First-principles data

S-adsorbed Rh(111) (θ = 12.1 S/nm², initially adsorbate-free surface), 0.75 nm^2 surface supercell by r2SCAN+rVV10 (remark: a rebuilt layer, which a real surface needn't reach; r2SCAN+rVV10's magnetism here may be an artefact; this method missed its lab check on level shifts) => electronic work function 5.02 eV, shift in work function (ΔΦ) caused by the surface modification -0.22 eV